Computed values

- galena (PbS) (Fm-3m, #225), La_Pb center, in the growth that favours it most, with chemical potentials relative to the elements of -4.32 eV for La and 0 eV for Pb: r²SCAN+rVV10 with HSE06 band edges (remark: not checked against measurements) formation energy at the VBM for charge state +1 -0.49 eV, ΔH_f (E_F = E_VBM + E_g/2) -0.09 eV
- triclinic Ge4Se3S (P-1, #2), Cr_i center, an ordered alloy, with the pure elements as reservoirs: HSE (remark: a lower state may be missing; a hybrid suits this metal reservoir poorly; not checked against measurements) formation energy at the VBM for charge state +1 0.09 eV
- tetragonal MgF2, Ag_i center, in the growth that favours it most, with chemical potentials relative to the elements of 0 eV for Ag: r²SCAN with HSE06 band edges (remark: a lower state may be missing; not checked against measurements) formation energy at the VBM for charge state 0 6.67 eV
- monoclinic As2Se3 (P2_1/c, #14), Rh_As center, on the 4e site with 3 Se neighbours at a mean 2.42 Å, with the pure elements as reservoirs: HSE (remark: a hybrid suits this metal reservoir poorly; not checked against measurements) formation energy at the VBM for charge state -4 7.24 eV
- tetragonal MgZnSe2 (P-4m2, #115), Ti_Zn center, an ordered alloy, in the growth that favours it most, with chemical potentials relative to the elements of -1.02 eV for Ti and -0.01 eV for Zn: r²SCAN+rVV10 with HSE06 band edges (remark: not checked against measurements) formation energy at the VBM for charge state +2 -1.59 eV, formation energy at the VBM for charge state +1 -0.73 eV, formation energy at the VBM for charge state 0 1.13 eV, formation energy at the VBM for charge state -1 4.89 eV, ΔH_f (E_F = E_VBM + E_g/2) 0.74 eV
- t-ZrO2, C_i center, in the growth that favours it most, with chemical potentials relative to the elements of 0 eV for C: r²SCAN with HSE06 band edges (remark: a lower state may be missing; not checked against measurements) formation energy at the VBM for charge state -2 12.98 eV
- tetragonal PbTiO3, Sr_Pb center, in the growth that favours it most, with chemical potentials relative to the elements of -4.52 eV for Sr and 0 eV for Pb: r²SCAN with HSE06 band edges (remark: not checked against measurements) formation energy at the VBM for charge state 0 0.11 eV, ΔH_f (E_F = E_VBM + E_g/2) 0.11 eV
- cubic In3AlAs4 (P-43m, #215), Rh_Al center, an ordered alloy, in the growth that favours it most, with chemical potentials relative to the elements of -1.31 eV for Rh and -0.99 eV for Al: r²SCAN+rVV10 with HSE06 band edges (remark: not checked against measurements) formation energy at the VBM for charge state +2 1.98 eV, formation energy at the VBM for charge state +1 2.21 eV, formation energy at the VBM for charge state 0 2.74 eV, formation energy at the VBM for charge state -1 3.55 eV, formation energy at the VBM for charge state -2 4.99 eV, ΔH_f (E_F = E_VBM + E_g/2) 2.72 eV